Computed values

When the reaction Ni(iPr-amd)2* → Ni(CH3CH(CH3)NC(CH3)NC(CH3)CH3)(iPr-amd)* + H* on Al/Ni-terminated NiAl(110) precovered with 4.9 C2H5 per nm² (1.64 nm² cell, iPr-amd: N,N'-diisopropylacetamidinate) is calculated with RPBE//rev-vdW-DF2 (remark: the barrier may be too high, as the path starts above the reactants' lowest state; the reactant is unbound in this method, so this means little), the activation energy (E_a) relative to the adsorbed reactant state is 2.56 eV.
We ran r2SCAN+rVV10//rev-vdW-DF2 on the reaction N2O* → NO* + N* on Mo(110) precovered with 8.9 Cl per nm² (1.12 nm² cell) (remark: the same calculation in rev-vdW-DF2 missed its lab check on clean surfaces' barriers; the layer rearranges into a higher form than its reference, and a lower one may exist; an adsorbed state may be short-lived) and found that its activation energy (E_a) relative to the adsorbed reactant state is 0.57 eV.
We ran rev-vdW-DF2 on the reaction CoCp(CO)2* → Co(cyclo[CCHCHCHCH])(CO)2* + H* on Co/Si-terminated CoSi2(110) (remark: this method missed its lab check; it probably has a faster way to split) and found that its activation energy (E_a) relative to the adsorbed reactant state is 0.99 eV and its energy of the activated complex relative to the reactant in the gas phase is -0.82 eV.
We ran rev-vdW-DF2 on the reaction Al(N(CH3)2)2(Cp)* → Al(N(CH3)2)2* + (Cp)* on Al-terminated D023-ZrAl3(110) (remark: this method missed its lab check) and found that its activation energy (E_a) relative to the adsorbed reactant state is 0.51 eV and its energy of the activated complex relative to the reactant in the gas phase is -2.56 eV.
We ran r2SCAN+rVV10//rev-vdW-DF2 on the reaction Rh(acac)(cod)* → Rh(CH3C(O)CHC(CH2)O)(cod)* + H* on Rh(111) precovered with 5.1 O per nm² (1.57 nm² cell, acac: acetylacetonate, cod: 1,5-cyclooctadiene) (remark: the same calculation in rev-vdW-DF2 missed its lab check on clean surfaces' barriers; the slab's lower magnetic state isn't used) and found that its activation energy (E_a) relative to the adsorbed reactant state is 0.59 eV and its difference in gas-referenced transition-state energy between the covered and clean surfaces (covered − clean) is 0.90 eV.
When the conversion of adsorbed 1,3-cyclohexadiene into cyclo[CH2CHCHCHCHCH]* and H* on Ru(0001) precovered with 2.9 PF3/nm² (1.02 nm² cell, chd: 1,3-cyclohexadiene) is calculated with rev-vdW-DF2 (remark: this method missed its lab check on clean surfaces' barriers), the activation energy (E_a) relative to the adsorbed reactant state is 0.06 eV and the difference in gas-referenced transition-state energy between the covered and clean surfaces (covered − clean) is 0.08 eV.
When the reaction Al(CH3CH(CH2)CH3)I2* → AlI2* + CH3CH(CH2)CH3* on Al/Cu-terminated θ-CuAl2(101) is calculated with optB88-vdW//rev-vdW-DF2 (remark: the same calculation in rev-vdW-DF2 missed its lab check), the activation energy (E_a) relative to the adsorbed reactant state is 0.71 eV and the energy of the activated complex relative to the reactant in the gas phase is -1.28 eV.
When HfI4* → HfI3* + I* on Si-terminated HfSi(210) (b < c < a) is calculated with RPBE//rev-vdW-DF2, the activation energy (E_a) relative to the adsorbed reactant state is 0.22 eV and the energy of the activated complex relative to the reactant in the gas phase is -1.24 eV.
We ran optB88-vdW//rev-vdW-DF2 on the reaction CCF2* → CCF* + F* on Ir(100) (remark: the same calculation in rev-vdW-DF2 missed its lab check) and found that its activation energy (E_a) relative to the adsorbed reactant state is 0.61 eV.
We ran rev-vdW-DF2 on the reaction C2H5* → C2H4* + H* on Mo/Si-terminated tetragonal MoSi2(110) (remark: this method missed its lab check) and found that its activation energy (E_a) relative to the adsorbed reactant state is 0.56 eV.
When the transfer of one hydrogen atom from SiHCl* to the surface, leaving SiCl*, on Co/Si-terminated CoSi(100) with Si preadsorbed at an areal density of 13.7 nm⁻² (surface cell area 1.17 nm²) is calculated with r2SCAN+rVV10//rev-vdW-DF2 (remark: the same calculation in rev-vdW-DF2 missed its lab check on clean surfaces' barriers; the surface itself rearranges; the slab's lower magnetic state isn't used), the activation energy (E_a) relative to the adsorbed reactant state is 0.53 eV, the reverse E_a relative to isolated adsorbed products is 1.22 eV and the difference in gas-referenced transition-state energy between the covered and clean surfaces (covered − clean) is 0.96 eV.
We ran r2SCAN+rVV10//rev-vdW-DF2 on the reaction Ni(dmap)2* → Ni(CH3N(CH3)CH2C(CH3)O)(dmap)* + H* on Ni/Si-terminated NiSi(111) precovered with 2.6 H per nm² (1.54 nm² cell, dmap: 1-dimethylamino-2-propoxide) (remark: the same calculation in rev-vdW-DF2 missed its lab check on clean surfaces' barriers; the layer rearranges into a higher form than its reference, and a lower one may exist) and found that its activation energy (E_a) relative to the adsorbed reactant state is 1.87 eV and its energy of the activated complex relative to the reactant in the gas phase is -2.41 eV.
We ran RPBE//rev-vdW-DF2 on MoOCl4(a) → MoOCl3(a) + Cl(a) on Si-terminated Mo3Si(110) predosed to a coverage of 14.8 H atoms/nm² (surface cell area 1.35 nm²) (remark: the layer rearranges into a higher form than its reference, and a lower one may exist; it may split as it lands; the saddle has no imaginary mode on a rigid slab) and found that its activation energy (E_a) relative to the adsorbed reactant state is 0.13 eV.
We ran optB88-vdW//rev-vdW-DF2 on the decomposition of surface-bound Hf(N(CH3)2)(C5H5) into adsorbed Hf(N(CH3)2) and cyclopentadienyl fragments on the (100) face of HfN terminated by hafnium and nitrogen (remark: the same calculation in rev-vdW-DF2 missed its lab check; close to its periodic image, so may depend on the cell's size) and found that its activation energy (E_a) relative to the adsorbed reactant state is 1.82 eV.